At the PBEsol level, the CaMgAu₄In₂(11-20) surface [R-3m, rhombohedral] (11.9 Å film) shows a work function of 4.01 eV.
According to r²SCAN+SOC, the (100) surface of BaSrAu4 [Immm] (4.7 Å film) (remark: doubtful) has a work function of 3.65 eV.